DFT results

formula  space group  case  functional  remark  mean radial shift ⟨Δr⟩ of the defect's first neighbours (negative if inward) [Å]  displacement d_max of the most displaced host atom [Å]
GeSi5  C2, no. 5  neutral silicon antisite on the germanium site, calculated in a cell of 48 atoms  r²SCAN  -  -0.036  0.036
TaW4Mo3  Pmmm, no. 47  neutral missing tungsten atom (next to 4 Mo and 4 Ta), calculated in a cell of 32 atoms  r²SCAN  -  -0.038  0.063
ordered Ta0.6Nb0.4N  P-6m2, no. 187  neutral missing nitrogen atom (next to 3 Nb and 3 Ta), calculated in a cell of 40 atoms  r²SCAN  -  0.012  0.029
Pt5SSe8Te  P3m1, no. 156  neutral missing platinum atom (site 5 of 5), calculated in a cell of 45 atoms  r2SCAN+D3(BJ)  -  0.010  0.250
Sr2ScO3Cl  P4/nmm, no. 129  neutral missing chlorine atom, calculated in a cell of 28 atoms  r²SCAN  -  -0.011  0.035
MgCd4S3Se2  P1, no. 1  neutral missing selenium atom (next to 2 Cd and 2 Mg), calculated in a cell of 30 atoms  r²SCAN  -  -0.276  0.736
PdMoP2  P6_3/mmc, no. 194  neutral missing phosphorus atom, calculated in a cell of 32 atoms  r²SCAN  -  0.026  0.106
Ir3PtGa4  P4/mmm, no. 123  neutral missing gallium atom (14-fold site), calculated in a cell of 32 atoms  r²SCAN  -  -0.033  0.125
Pd6Au5In  Immm, no. 71  neutral missing palladium atom (next to 6 Au, 2 In and 4 Pd), calculated in a cell of 36 atoms  r²SCAN  -  -0.048  0.089
In2Al5Sb7  Imm2, no. 44  neutral aluminum antisite on the indium site, calculated in a cell of 28 atoms  GGA-PBEsol  -  -0.119  0.132
ZrAuIn  P63/mmc  neutral In vacancy, 36-atom cell  r²SCAN  -  -0.054  0.238
CuAu-ordered GaAs0.5Sb0.5  P-4m2, no. 115  neutral missing gallium atom, calculated in a cell of 32 atoms  r²SCAN  -  -0.276  0.468
YMnCo4  F-43m, no. 216  neutral missing yttrium atom, calculated in a cell of 24 atoms  r²SCAN  -  -0.107  0.280
TiNb2Sb  P4_2/mmc, no. 131  neutral antimony antisite on the titanium site, calculated in a cell of 32 atoms  r²SCAN  -  0.061  0.194
BaAuIn2Ge  I4mm, no. 107  neutral missing indium atom, calculated in a cell of 25 atoms  r²SCAN  -  0.135  0.192
TiNb2Ga4  I4/mmm, no. 139  neutral missing titanium atom, calculated in a cell of 28 atoms  r²SCAN  -  -0.327  0.327
CrAu6In  P4/mmm, no. 123  neutral gold antisite on the indium site, calculated in a cell of 32 atoms  r²SCAN  not the ground state  -0.010  0.013
Cr3CAs  Cmcm, no. 63  neutral chromium antisite on the arsenic site, calculated in a cell of 30 atoms  GGA-PBEsol  not the ground state  -0.034  0.173
CdZnIn4O8  C2/m  neutral O vacancy (next to 3 In and 1 Zn), 28-atom cell  r²SCAN  -  0.009  0.225
YPt2Cu  P4/mmm, no. 123  neutral copper antisite on the yttrium site, calculated in a cell of 32 atoms  r²SCAN  -  -0.095  0.113
Ta2Mo2Se5Te3  P1, no. 1  neutral missing tantalum atom (next to 5 Se and 1 Te), calculated in a cell of 24 atoms  r2SCAN+rVV10  -  0.078  0.602
Fe4Pt4Ni5  P-1, no. 2  neutral missing iron atom, calculated in a cell of 26 atoms  r²SCAN  -  -0.027  0.069
PdNb2Se6  C2/m, no. 12  neutral missing selenium atom (site 2 of 3), calculated in a cell of 27 atoms  r2SCAN+rVV10  -  0.005  0.274
Pd2NiZn  Fm-3m  neutral Ni-on-Pd antisite, 32-atom cell  r²SCAN  -  -0.060  0.080